Computed values

At the mBEEF level, the cubic MgZrPdCu (110) surface in No. 216 (9.1 Å thick layer) shows a density of states within about 0.2 eV of the Fermi level of 0.722 states/eV per atom. At the r2SCAN-L level, monoclinic PtNiSb$_{4}$ in No. 10 shows a density of states within about 0.2 eV of the Fermi level of 0.355 states/eV per atom. At the r2SCAN+SOC level, the tetragonal Pt$_{8}$Sb (100) surface in No. 139 (8.4 Å thick layer) shows a density of states within about 0.2 eV of the Fermi level of 1.147 states/eV per atom. At the HSEsol+SOC level, the tetragonal Nb$_{5}$In (110) surface in No. 123 (4.8 Å thick layer) shows a density of states within about 0.2 eV of the Fermi level of 1.099 states/eV per atom.